DFT results

At the r2SCAN shifted to the HSE06 gap level, RbK2CdF5 in Immm, No. 71 shows an E<sub>onset</sub> (direct absorption, α = 1/μm) of 7.15 eV, a calculated absorption threshold measured from the band-gap energy of 0.93 eV, an E<sub>onset</sub> (direct absorption, α = 10/μm) of 7.82 eV, an α<sub>dir</sub>(589 nm) of 0.00 per μm and an ideal PCE at 0.5 μm absorber thickness (direct transitions only) of 0.0 %.
At the r2SCAN+rVV10 shifted to the HSE06 gap level, CdGaAlSe<sub>3</sub>S in P1 shows an E<sub>onset</sub> (direct absorption, α = 1/μm) of 3.09 eV, a calculated absorption threshold measured from the band-gap energy of 0.06 eV, an E<sub>onset</sub> (direct absorption, α = 10/μm) of 3.91 eV, an α<sub>dir</sub>(589 nm) of 0.00 per μm and an ideal PCE at 0.5 μm absorber thickness (direct transitions only) of 3.6 %.
According to r2SCAN shifted to the HSE06 gap, Rb<sub>3</sub>AcV<sub>2</sub>O<sub>8</sub> in P-3m1 has an E<sub>onset</sub> (direct absorption, α = 1/μm) of 5.20 eV, a calculated absorption threshold measured from the band-gap energy of 0.00 eV, an E<sub>onset</sub> (direct absorption, α = 10/μm) of 5.44 eV, an α<sub>dir</sub>(589 nm) of 0.00 per μm and an ideal PCE at 0.5 μm absorber thickness (direct transitions only) of 0.0 %.
At the r2SCAN+rVV10 shifted to the HSE06 gap level, PuCl<sub>3</sub> in R-3 shows an E<sub>onset</sub> (direct absorption, α = 1/μm) of 3.59 eV, a calculated absorption threshold measured from the band-gap energy of 0.13 eV, an E<sub>onset</sub> (direct absorption, α = 10/μm) of 3.70 eV, an α<sub>dir</sub>(589 nm) of 0.00 per μm and an ideal PCE at 0.5 μm absorber thickness (direct transitions only) of 0.8 %.
According to r2SCAN shifted to the HSE06 gap, Sr<sub>2</sub>SiO<sub>4</sub> in Fddd has an E<sub>onset</sub> (direct absorption, α = 1/μm) of 6.33 eV, a calculated absorption threshold measured from the band-gap energy of 0.65 eV, an E<sub>onset</sub> (direct absorption, α = 10/μm) of 7.07 eV, an α<sub>dir</sub>(589 nm) of 0.00 per μm and an ideal PCE at 0.5 μm absorber thickness (direct transitions only) of 0.0 %.
At the r2SCAN+rVV10 shifted to the HSE06 gap level, C<sub>15</sub>H<sub>11</sub>FO in Cc shows an E<sub>onset</sub> (direct absorption, α = 1/μm) of 3.28 eV, a calculated absorption threshold measured from the band-gap energy of 0.00 eV, an E<sub>onset</sub> (direct absorption, α = 10/μm) of 3.41 eV, an α<sub>dir</sub>(589 nm) of 0.00 per μm and an ideal PCE at 0.5 μm absorber thickness (direct transitions only) of 2.3 %.
According to r2SCAN+rVV10 shifted to the HSE06 gap, Ca<sub>4</sub>PCl<sub>5</sub> in C2/m has an E<sub>onset</sub> (direct absorption, α = 1/μm) of 2.81 eV, a calculated absorption threshold measured from the band-gap energy of 0.03 eV, an E<sub>onset</sub> (direct absorption, α = 10/μm) of 3.91 eV, an α<sub>dir</sub>(589 nm) of 0.00 per μm and an ideal PCE at 0.5 μm absorber thickness (direct transitions only) of 6.6 %.
According to r2SCAN shifted to the HSE06 gap, Ge<sub>5</sub>F<sub>12</sub> in P2<sub>1</sub>/c has an E<sub>onset</sub> (direct absorption, α = 1/μm) of 5.89 eV, a calculated absorption threshold measured from the band-gap energy of 0.06 eV, an E<sub>onset</sub> (direct absorption, α = 10/μm) of 5.98 eV, an α<sub>dir</sub>(589 nm) of 0.00 per μm and an ideal PCE at 0.5 μm absorber thickness (direct transitions only) of 0.0 %.